[DFT-PBEsol] Rh [Fm-3m], randomly placed Cl atoms on Rh sites, 2.9 per 100 lattice sites: typical Cl–Cl nearest-neighbor distance = 3.92 Å, typical interatomic distance from chlorine to the closest rhodium atom = 2.35 Å, typical Rh–Rh nearest-neighbor distance = 2.65 Å